| Formula | Symmetry | Functional | Phonon-limited electron MFP at 300 K [nm] | Resistivity due to electron-phonon scattering at 300 K [uOhm cm] |
|---|---|---|---|---|
| intermetallic FeCo4 | I4/m | phonons alone in PBEsol, with the spins held in order, at 300 K | 43.6 | 3.44 |
| intermetallic Co3Ni | Pm-3m | phonons alone in PBEsol, with the spins held in order, at 300 K | 67.3 | 2.03 |
| intermetallic CoRu3 | P-6m2 | phonons alone in PBEsol, with the spins held in order, at 300 K | 6.4 | 9.82 |
| D019 Fe3Ga | P63/mmc | phonons alone in PBEsol, with the spins held in order, at 300 K | 7.2 | 38.08 |
| intermetallic Ti2NiBe3 | R-3m | phonons alone in PBEsol, with the spins held in order, at 300 K | 2.9 | 47.70 |
| intermetallic MnAu | P4/mmm | phonons alone in PBEsol, with the spins held in order, at 300 K | 6.4 | 20.78 |
| nickel silicide Ni7Si | Fm-3m | phonons alone in PBEsol, with the spins held in order, at 300 K | 26.1 | 8.57 |
| MnFe2B4 | Immm | phonons alone in PBEsol, with the spins held in order, at 300 K | 2.3 | 77.20 |
| intermetallic Co3Pt7 | C2/m | phonons alone in PBEsol, with the spins held in order, at 300 K | 12.0 | 12.14 |